At the r²SCAN+rVV10 level, Fm-3m GeTe(100) on C2/m Ga2O3(100) shows a work per unit area to separate the interface into two free surfaces of 0.47 J/m2, a shortest interatomic distance across the interface of 3.11 Å and an interfacial dipole of -0.62 eV.

At the r²SCAN+rVV10 level, Pm-3m Ni3Si(100) on Pm-3m Cu3Au(100) shows a work per unit area to separate the interface into two free surfaces of 4.40 J/m2, a shortest interatomic distance across the interface of 2.38 Å and a contact potential difference of 0.61 eV.

According to r²SCAN+rVV10, a cubic GaSb (110)/monoclinic SrSiO3 (100) junction has a work per unit area to separate the interface into two free surfaces of 0.70 J/m2, a shortest interatomic distance across the interface of 1.94 Å and an interfacial dipole of 2.06 eV.

At the r²SCAN+rVV10 level, I41/amd YSi2(001) on P63mc BeO(10-10) (remark: this method failed a lab check: work of separation) shows a work per unit area to separate the interface into two free surfaces of 0.44 J/m2.

According to r²SCAN+rVV10, P21/c As2Se3(010) on Fm-3m BaF2(110) has a work per unit area to separate the interface into two free surfaces of 0.37 J/m2, a shortest interatomic distance across the interface of 2.83 Å and an interfacial dipole of 0.74 eV.

At the r²SCAN+rVV10 level, a tetragonal AlGaAs2 (001) [zincblende (100)]/monoclinic Al2O3 (100) junction shows a work per unit area to separate the interface into two free surfaces of 0.50 J/m2, a shortest interatomic distance across the interface of 2.13 Å and an interfacial dipole of 0.88 eV.

At the r²SCAN+rVV10 level, a MAX-phase Ti2GaN (0001)/orthorhombic Cu3Ge (100) junction shows a work per unit area to separate the interface into two free surfaces of 4.11 J/m2, a shortest interatomic distance across the interface of 2.50 Å and a contact potential difference of -0.03 eV.

At the r²SCAN+rVV10 level, Sb(0001) on Sr2TiO4(001) (K2NiF4 structure) (remark: this method failed a lab check: a work of adhesion's change between two substrates) shows a reversible work per unit area to separate the interface into two free surfaces of 0.34 J/m2, a metal–substrate work of adhesion W_a (not exceeding 2σ_metal) of 0.34 J/m2 and an equilibrium contact angle of 82 °.

According to r²SCAN+rVV10, a tetragonal Ta2Se (001)/scheelite-type CaWO4 (001) junction (remark: this method failed a lab check: work of separation) has a work per unit area to separate the interface into two free surfaces of 0.30 J/m2.

At the r²SCAN+rVV10 level, a cubic CsHgF3 (100)/tetragonal MgF2 (100) junction shows a work per unit area to separate the interface into two free surfaces of 0.81 J/m2, a shortest interatomic distance across the interface of 1.93 Å and an interfacial dipole of -3.19 eV.

At the r²SCAN+rVV10 level, a cubic MgTe2 (110)/monoclinic As2S3 (010) junction shows a work per unit area to separate the interface into two free surfaces of 0.27 J/m2, a shortest interatomic distance across the interface of 2.75 Å and an interfacial dipole of 0.19 eV.

According to r²SCAN+rVV10, a cubic TiIr3 (111)/orthorhombic FeP2 (010) junction (remark: this method failed a lab check: work of separation) has a work per unit area to separate the interface into two free surfaces of 4.33 J/m2.

At the r²SCAN+rVV10 level, Ti(0001) on TiSi(001) (FeB structure) (remark: this method failed its lab check) shows a reversible work per unit area to separate the interface into two free surfaces of 4.32 J/m2 and a metal–substrate work of adhesion W_a (not exceeding 2σ_metal) of 4.32 J/m2.

According to r²SCAN+rVV10, R-3m PtCoO2(01-12) on P63/mmc PdTe(10-10) has a work per unit area to separate the interface into two free surfaces of 1.02 J/m2, a shortest interatomic distance across the interface of 2.49 Å and a contact potential difference of 0.03 eV.

According to r²SCAN+rVV10, a cubic HfO2 (110)/orthorhombic GeAsSe (001) junction has a work per unit area to separate the interface into two free surfaces of 0.43 J/m2, a shortest interatomic distance across the interface of 3.00 Å and an interfacial dipole of 0.19 eV.

According to r²SCAN+rVV10, the Pt (111)–Nb2C (01−11) interface (remark: this method failed its lab check) has a reversible work per unit area to separate the interface into two free surfaces of 4.53 J/m2, a metal–substrate work of adhesion W_a (not exceeding 2σ_metal) of 4.20 J/m2 and an equilibrium contact angle of 0 °.

According to r²SCAN+rVV10, a cubic CuI (110)/cubic ZnTe (110) junction has a reversible work per unit area to separate the interface into two free surfaces of 0.69 J/m2, a shortest interatomic distance across the interface of 2.52 Å and an interfacial dipole of 0.01 eV.

At the r²SCAN+rVV10 level, the Cr (110)–Ti2N (111) interface shows a reversible work per unit area to separate the interface into two free surfaces of 3.49 J/m2, a metal–substrate work of adhesion W_a (not exceeding 2σ_metal) of 3.49 J/m2, an equilibrium contact angle of 84 ° and an interfacial distance of 2.02 Å.

According to r²SCAN+rVV10, a rhombohedral TlErS2 (0001)/tetragonal ScVO4 (100) junction has a work per unit area to separate the interface into two free surfaces of 0.20 J/m2, a shortest interatomic distance across the interface of 3.01 Å and an interfacial dipole of -0.78 eV.

According to r²SCAN+rVV10, a hexagonal NbAu2 (11-20)/monoclinic Zn3Mo2O9 (001) junction (remark: this method failed a lab check: work of separation) has a work per unit area to separate the interface into two free surfaces of 1.66 J/m2.

At the r²SCAN+rVV10 level, I4/mmm MoSi2(101) on P63/mmc Zr(0001) shows a work per unit area to separate the interface into two free surfaces of 4.28 J/m2, a shortest interatomic distance across the interface of 2.64 Å and a contact potential difference of 0.73 eV.

At the r²SCAN+rVV10 level, a tetragonal AgYTe2 (101)/cubic PbS (111) junction shows a work per unit area to separate the interface into two free surfaces of 0.37 J/m2, a shortest interatomic distance across the interface of 3.32 Å and an interfacial dipole of 0.56 eV.

According to r²SCAN+rVV10, Pm-3m CsHgF3(110) on F-43m VFeSb(110) has a work per unit area to separate the interface into two free surfaces of 2.33 J/m2, a shortest interatomic distance across the interface of 1.79 Å and an interfacial dipole of 1.21 eV.

At the r²SCAN+rVV10 level, an orthorhombic MgB7 (001)/trigonal TiS2 (0001) junction shows a work per unit area to separate the interface into two free surfaces of 1.43 J/m2, a shortest interatomic distance across the interface of 1.85 Å and an interfacial dipole of -1.92 eV.